Computed values

Q: What does GGA-PBEsol give for trigonal LaCoPoO6 (P312, no. 149) (biaxial ε∥ = +1.5%, (0001) plane) (remark: doubtful)?
A: The average high-frequency dielectric constant is 9.549 and the long-wavelength index of refraction (isotropic average) is 3.090.

Task: estimate the SG4 result for CsLiSnBr4Cl2 (C2).
Answer: average high-frequency dielectric constant 2.917 and long-wavelength index of refraction (isotropic average) 1.708